{"formula": "La3Rh3Ga8", "sg": "Immm", "xc": "r2SCAN", "states at the Fermi level [per eV per atom]": 0.60}
{"formula": "Na(H2S)(SeH)", "sg": "C2/m", "xc": "r²SCAN+rVV10", "energy above hull [meV/atom]": 54, "cohesive energy [eV/atom]": 2.71, "density [g/cm³]": 1.65}
{"formula": "stannite-type Cu2ZnSiTe4", "xc": "r²SCAN+rVV10", "hole mass (in the ab plane) [m_e]": 0.41, "hole mass (along c) [m_e]": 0.42}
{"formula": "TbRh3B2", "sg": "P6/mmm", "xc": "r2SCAN", "energy of formation [eV per atom]": -0.79}
{"formula": "C19H24N4O2", "sg": "P1", "xc": "r²SCAN+rVV10", "mean electron mass [electron masses]": 2.60}
{"formula": "YPd2Ge", "sg": "Pnma", "xc": "r2SCAN", "bulk modulus [GPa]": 127}
{"formula": "Y3NiAlS7", "sg": "P6_3", "xc": "r²SCAN shifted to the HSE06 gap", "refractive index at 589 nm (across c)": 2.55, "refractive index at 589 nm (along c)": 2.61}
{"formula": "Tl2CaP4O12", "sg": "I-4", "xc": "r2SCAN", "energy above hull [meV/atom]": 0.0, "cohesive energy [eV/atom]": 5.17, "density [g/cm³]": 4.51, "formation energy with spin-orbit coupling [eV/atom]": -2.317}
{"formula": "Cu3Ga", "sg": "Pm-3m", "xc": "r2SCAN", "colour CIELAB (L*)": 85, "colour CIELAB (a*)": -4, "colour CIELAB (b*)": 2, "colour CIELAB (C*)": 4}
{"formula": "YAu3", "sg": "Fm-3m", "xc": "r2SCAN", "reflectance (450 nm) [%]": 47, "reflectance (550 nm) [%]": 78, "reflectance (633 nm) [%]": 85, "reflectance (650 nm) [%]": 85}
{"formula": "C9H7ClF3NO4S", "sg": "P-1", "xc": "r²SCAN+rVV10", "nearest neighbours (H–N) [Å]": 1.04, "nearest neighbours (C–H) [Å]": 1.08, "nearest neighbours (C–O) [Å]": 1.23, "nearest neighbours (C–F) [Å]": 1.33, "nearest neighbours (C–C) [Å]": 1.38, "nearest neighbours (O–S) [Å]": 1.43}
{"formula": "Cs2KVF6", "sg": "R-3m", "xc": "r²SCAN+U", "field gradient Vzz (Cs) [×10²¹ V/m²]": 0.63, "field gradient's asymmetry (Cs)": 0.00, "quadrupole coupling size (Cs) [MHz]": 0.052, "highest NQR line (Cs) [MHz]": 0.011, "field gradient Vzz (K) [×10²¹ V/m²]": -0.056, "field gradient's asymmetry (K)": 0.00}